Calculated properties

CaCr2PAs (I4mm) / MACE-MPA-0 (machine-learned potential) (remark: doubtful: it relaxed to a cell whose proportions differ from the given one's by over 8%) / compression modulus: 60 GPa
half-Heusler VNiAs / DFT-PBEsol (remark: doubtful) / compression modulus: 158 GPa
Rb2PtH6 (Fm-3m) / MACE-MPA-0 (machine-learned potential) / compression modulus: 24 GPa
B2 ZrRu (Pm-3m) / DFT-PBEsol / compression modulus: 202 GPa